First-principles data

PBEsol ΔSCF on r2SCAN+rVV10 geometries predicts that a surface Cu atom (bonded to H and 8 Cu; level with the adsorbate-free surface's top heavy atom) beside reacted SiH3(NiPr2) (split into C6H16NSi (on Cu) and H (on Cu)) on adsorbate-free Cu (100) facet (at a coverage of 0.99/nm²) (remark: its lab check passed, but had no case like this; other products may be lower) has a Cu 2p3/2 core-level binding energy relative to EF (calibrated against one experimental peak) of 932.70 eV and a Cu 2p3/2 chemical shift referenced to the substrate's own Cu 2p3/2 line of -0.11 eV.